Simulation summary

r2SCAN meta-GGA gives La₂Mg₄CoRh [Amm2, orthorhombic] a Rh 4d PDOS per atom integrated over occupied states of 8.7 and a band center ε_4d − EF of occupied Rh states of -2.25 eV.
r2SCAN meta-GGA predicts that Ti₃Mo₂Pt [Cmmm, orthorhombic] has an average QTAIM charge of Ti of 1.25 e, an average QTAIM charge of Mo of -0.94 e and an average QTAIM charge of Pt of -1.86 e.
r2SCAN meta-GGA gives Ca₂(SO₄)₂·H₂O [C2, monoclinic] a Bader volume averaged over Ca sites of 11.9 Å3, a Bader volume averaged over H sites of 2.0 Å3, a Bader volume averaged over S sites of 3.4 Å3 and a Bader volume averaged over O sites of 15.4 Å3.
r2SCAN meta-GGA gives NpPS₄ [I4₁/acd, tetragonal] a magnetization M of 0.0 μ_B/atom.
r2SCAN+rVV10 predicts that GaGeS [R-3m, rhombohedral] has a modulus of hydrostatic compression of 36.4 GPa.
r2SCAN meta-GGA predicts that recoil-free γ-ray resonance absorption by tin-119 in Y₃RhGa₃Sn₂ [P-62m, hexagonal] has a δIS (Sn, rel. to CaSnO₃ or SnO₂) of 1.83 mm/s, a ΔEQ(Sn) of 1.45 mm/s, a Vzz at the Sn nucleus of -17.5 ×10²¹ V/m² and a η of the EFG at Sn of 0.00.
r2SCAN meta-GGA gives TiCuZn [P-6m2] a Bader volume averaged over Ti sites of 11.2 Å3, a Bader volume averaged over Cu sites of 15.1 Å3 and a Bader volume averaged over Zn sites of 15.1 Å3.
r2SCAN meta-GGA gives Mg₂Pd₄CuSb [R-3m, rhombohedral] an average QTAIM charge of Mg of 1.61 e, an average QTAIM charge of Pd of -0.84 e, an average QTAIM charge of Cu of 0.04 e and an average QTAIM charge of Sb of 0.12 e.